Calculated properties

| Formula | Space group | Theory | Result |
|---|---|---|---|
| hexagonal Ba3MoNi2O9 | P63/mmc | PBE+U | average volume per atom 13.5 Å^3/atom |
| orthorhombic ordered Ga0.75Al0.25P0.75Sb0.25 | Amm2 | PET-MAD-S 1.6 (machine-learned potential) | B_0 69 GPa |